Crystal	System	Method	Remark	Nuclear quadrupole coupling constant C_Q of ⁷¹Ga [MHz]
amorphous indium gallium zinc oxide with an atomic ratio of In:Ga:Zn = 1:4:1	Ga atom (bonded to 4 O and 1 H; to 5 O without the defect; 1.90 Å from the defect) at an O vacancy holding one H (charge -1; as H on metal; the missing O was bonded to 3 Ga; nearest metals Ga at 1.8 Å, Ga at 2.0 Å, Ga at 2.3 Å, In at 2.8 Å and Ga at 2.9 Å)	LAK on r2SCAN geometries	such values missed their lab check; a learned potential made the glass; metals trap two of the electrons, and in HSE06 such forms are almost never as stable as charge +1; includes a lasting rearrangement of the glass	-22.0
amorphous Ga-Zn oxide (Ga:Zn = 5:1)	Ga atom (bonded to 5 O; 3.43 Å from the defect) at an O vacancy holding one H (charge +1; as H on metal; the missing O was bonded to 3 Ga; nearest metals Ga at 1.8 Å, Ga at 2.0 Å, Ga at 2.0 Å, Zn at 3.2 Å and Ga at 3.4 Å)	HSE06 on r2SCAN geometries	such values missed their lab check; a learned potential made the glass; includes a lasting rearrangement of the glass; the sign means little, as η is near 1	-21.5